| crystal | symmetry | case | functional | remark | result |
|---|---|---|---|---|---|
| AlB2-type NbB2 | P6/mmm | - | optPBE-vdW | - | density of states within about 0.4 eV of the Fermi energy 0.347 states/eV per atom |
| GaPt9Hf2 | P4/mmm | neutral vacancy on the hafnium sublattice (V_Hf), 24-atom cell, from the pure elements | DFT-PBEsol | - | E_f 5.64 eV |
| SbAlTe3 | P-1 | (100) surface, 8.1 Å film | N12-SX | - | calculated E_gap 1.83 eV |
| (11-20) Cu3Pt surface | R-3m | 6.6 Å film | MEAM (force field) | - | surface energy per unit area 1.65 J m⁻² |
| HgAg2SiS4 | I-42m | - | DFT-PBEsol | - | mh* (harmonic average over directions) 0.849 mₑ; shear modulus (VRH average) 17.82 GPa; VRH Young's modulus 49.18 GPa; C11 83.20 GPa; C12 60.68 GPa; C13 60.55 GPa |
| (11-20) ordered Mg0.5Cd0.25Hg0.25Te surface | P3m1 | 4.6 Å film | SOGGA | - | E_vac − E_CBM 3.28 eV |
| (11-20) AgPd2Mg7 surface | P3m1 | 6.9 Å film | DFT-r2SCAN | doubtful: the cell's symmetry or starting geometry may have kept it from a lower structure | slab thickness between the outermost nuclei 5.278 Å |
| InPt3Rh | - | film with its surfaces parallel to the (001) planes, about 8 Å thick ({110} on the underlying tetragonal axes), with Cd for the outermost In | DFT-PBEsol | - | density of states within about 0.2 eV of the Fermi energy 1.165 states/eV per atom |